Calculated properties

formula; symmetry; case; theory; remark; ionisation energy [eV]; experimental value
trigonal ordered Cd0.5Zn0.5S(11-20); No. 156; 4.0 Å film; HSE06@PBE; -; 7.06; -
monoclinic PS3Zn; No. 12; 2D sheet, 1 layer; BLYP+D3; -; 5.74; -
GeSi2N4; P21/m; (010) surface, 7.4 Å film; DFT-PBE; -; 5.84; -
monoclinic HfMgO5Ti(001); No. 12; 10.1 Å film; DFT-PBEsol; -; 5.70; -
orthorhombic ordered Sn0.5Si0.5O2(100); No. 31; 5.9 Å film; TPSS; -; 7.55; -
rutile CrO2; P42/mnm; (001) surface, 5.8 Å film; DFT-r2SCAN; -; 6.74; -
hexagonal CHf(0001); No. 194; 7.0 Å film; DFT-PBEsol; -; 4.20; -
orthorhombic BrSbSr(100); No. 43; 4.9 Å film; DFT-PBE; doubtful: the cells may differ in a second way, such as a distortion that only some of them made, so their differences needn't come from the stated change; 4.05; -
Janus SnSSe; P3m1; sheet, 1 layer; PBE+D3(BJ); doubtful; 5.97; -
BiSb3Se2Te4; -; neutral vacancy on the Se sublattice (V_Se) (next to 1 Bi and 5 Sb) in a sheet, 20-atom cell; LAK; -; 4.36; -
orthorhombic AsIn3PSb(100); No. 44; 10.9 Å film; WC; -; 4.58; -
monoclinic AuI4Tl; No. 14; 2D sheet, 2 layers; DFT (LDA); -; 5.78; -
BiSb2ScSe2Te4; -; 2D sheet; vdW-DF-cx; doubtful; 5.54; -
HfOS; P213; (001) surface, 8.4 Å film; DFT-PBE; -; 5.08; -
GaAlP2; Pmn21; (100) surface, 3.8 Å film; HSE06@PBE; -; 6.40; -
greenockite (CdS); -; (11-20) surface plane, 8.2 Å film; DFT-r2SCAN; -; 6.38; CdS (P63mc): ionisation energy 7.21 eV
CuPt-ordered InGaP2; R3m; (11-20) surface, 6.0 Å film; DFT-r2SCAN; -; 5.53; -
monoclinic HfSSe; No. 12; 2D sheet, 5 layers; DFT-PBEsol; -; 5.76; -
ZrGeTe4; Cmc21; (110) surface, 11.5 Å film; HSE06@PBE; -; 4.96; -
trigonal MoSeTe; No. 164; 2D sheet, 1 layer; HSE06@PBE; doubtful; 4.89; -
F4GaRb; -; (100) thin film, about 7 Å thick (on the ordered crystal's own axes), with Br for the outermost F; DFT (LDA); -; 7.21; -
trigonal ordered CdS0.5Se0.5(11-20); No. 156; 6.4 Å film; DFT-PBE; -; 5.94; -
orthorhombic Cd3SeTe2(010); No. 44; 6.7 Å film; DFT (LDA); -; 5.59; -
trigonal CaI8Pb3; No. 164; 2D sheet, 1 layer; DFT-PBE; -; 6.44; -
monoclinic AsB2GaN2(010); No. 8; 9.1 Å film; PBE0@PBE; doubtful: the cells may differ in a second way, such as a distortion that only some of them made, so their differences needn't come from the stated change; 5.92; -
monoclinic BiSbTe3; No. 10; 2D sheet, 3 layers; DFT-HSE06; -; 4.91; -
CuPt-ordered Ga0.5Al0.5As(11-20); No. 160; 4.0 Å film; DFT-PBEsol; -; 5.45; -
rhombohedral ordered Sc0.5In0.5N(11-20); No. 166; 6.5 Å film; DFT-PBEsol; -; 4.36; -
monoclinic FeSSb(010); No. 14; 11.7 Å film; DFT-PBEsol; doubtful; 4.80; -
trigonal AlAsGaN(11-20); No. 156; 5.4 Å film; DFT-PBEsol; -; 5.15; -
antifluorite Na2Te(110); -; 7.8 Å film; DFT (LDA); -; 4.76; -
monoclinic GeN2OSi(010); No. 8; 4.5 Å film; DFT-PBE; -; 6.29; -